Computed values

| Formula | Space group | System | Method | Remark | Result |
|---|---|---|---|---|---|
| Mg6NPBi2 | Fm-3m | - | HSE06 | - | computed lowest direct bandgap 0.991 eV |
| tantalum diarsenide | C2/m, #12 | - | PET-OMAD-S (machine-learned potential) | - | G_Hill 84.21 GPa; VRH Young's modulus 209.0 GPa; Hill-averaged Poisson ratio 0.241; longitudinal sound velocity v_l (polycrystalline) 4.886 km s⁻¹; transverse acoustic velocity v_T in polycrystalline form 2.854 km s⁻¹; Θ_D (elastic) 361.5 K |
| PtS2Cl2 | C2/m, #12 | +2.4% strain along [010], no Poisson relaxation | vdW-DF3-opt2 | - | ΔE vs. the undeformed cell 4.282 meV atom⁻¹; σ (uniaxial, tension positive) 3.005 GPa |
| ScAgGa | P-6m2, #187 | - | PET-MAD-S 1.6 (machine-learned potential) | - | stiffness matrix element C44 35.50 GPa; Hill-averaged Poisson ratio 0.277; longitudinal sound velocity v_l (polycrystalline) 4.674 km s⁻¹; transverse acoustic velocity v_T in polycrystalline form 2.595 km s⁻¹; Θ_D (elastic) 326.1 K |
| LaInF6 | Fm-3m, #225 | - | HSE06 | - | volume 21.4 Å³/atom |
| ZnTaF6 | P312, #149 | - | PBEsol | - | stiffness matrix element C44 32.28 GPa; Hill-averaged Poisson ratio 0.296; longitudinal sound velocity v_l (polycrystalline) 3.518 km s⁻¹; transverse acoustic velocity v_T in polycrystalline form 1.892 km s⁻¹; Θ_D (elastic) 267.8 K |
| Zr4CN2O | P2/m, #10 | - | MACE-MPA-0 (machine-learned potential) | - | heat of formation -1.78 eV atom⁻¹ |
| NbPt2 | Cmcm, #63 | - | HSE06 | without LO-TO splitting | ω_max(Γ) 210 1/cm |
| CuPtF6 | R-3, #148 | -2% strain applied along the [0001] axis | r2SCAN | - | lowest q = 0 optical phonon frequency ν_opt (minus sign if imaginary) -1120 1/cm |
| NaBeAs | P-6m2 | - | LDA | - | harmonic average of the effective mass of holes over crystal directions 0.493 m0; G_Hill 31.01 GPa; VRH Young's modulus 77.27 GPa; stiffness matrix element C11 169.8 GPa; stiffness matrix element C12 41.25 GPa |
| Z-phase NbCrN | - | [100], [001] shear strain component = +4.5% | PBEsol | - | computed band gap 0.00 eV |
| Hf2TaRu | P4/mmm | - | LDA | - | DOS within ~0.2 eV of E_F 0.859 states/eV per atom; average Fermi velocity 4.611 10⁵ m/s |
| Mg2Sc2MoWO8 | C2/m, #12 | at p = 10 GPa | HSE06 | not the ground state | computed lowest direct bandgap 1.634 eV; largest on-site spin moment 1.580 Bohr magnetons |
| Nb2CrRu | Fm-3m, #225 | - | PET-OMAD-S (machine-learned potential) | - | bulk modulus K 218 GPa |
| ZrPtGe | F-43m, #216 | - | HSE06 | without LO-TO splitting | ω_max(Γ) 216 1/cm |
| CuAl5 | Pmmm, #47 | - | EAM (force field) | - | lowest q = 0 optical phonon frequency ν_opt (minus sign if imaginary) 81.00 1/cm |